Simulation summary

Nb on Hf's site next to interstitial F in monoclinic HfO2 (space group P21/c) (charge +1, spin 1/2, about C1 symmetry, nucleus: O with 1 F at 2.09 Å, 3 Hf at 2.18 to 2.23 Å and 1 O at 2.23 Å, with the most spin) was studied in HSE06, where its isotropic ¹⁷O HFCC equals -64.8 MHz, its anisotropic part b of the ¹⁷O hyperfine interaction (A∥ = a_iso + 2b) equals -116 MHz, its ¹⁷O quadrupole coupling constant equals -11.5 MHz, its η_EFG equals 0.19, its Voronoi spin population of the atom equals 0.720 electrons and its atomic s spin population ρs (PAW sphere) equals 0.013 electrons.
The band of the antisymmetric C-H stretch of CH3 bonded to O (6 modes per cell) at the reacting site before the step O-Hf(OMe)3* + H2O → O-Hf(OH)(OMe)2* + MeOH (earlier: Hf(OMe)4 monomer binds at O-H and loses OMe as MeOH) on α-cristobalite SiO2(101) with 4.9 single silanols per nm² (1.6 nm² cell) was studied in r2SCAN+rVV10 (remark: not checked against measurements), where its infrared intensity per cell for polarization perpendicular to the surface equals 41 km/mol.